Simulation summary

Sc4AsSe3 (space group I4/mmm, No. 139) was studied in HSE06, where its bulk modulus B equals 89 GPa.

Within GGA-PBEsol, HfNbInC (space group P-3m1, No. 164) is found to have a bulk modulus B of 156 GPa.

Cs2LiBiCl6 (space group Fm-3m, No. 225) (on the lattice of Cs2LiInCl6) was studied in GGA-PBEsol, where its bulk modulus B equals 35 GPa.

GaB2P3 (space group Imm2, No. 44) was studied in GGA-PBEsol, where its bulk modulus B equals 133 GPa.